Calculated properties

DD-PBE0 on r2SCAN geometries run on amorphous SiO₂ with one added Y atom, charge state 0, averaged over the lowest-energy site in each cell (remark: not checked against measurements; a learned potential made the glass) finished: E_sol vs. isolated Y atom = -3.46 eV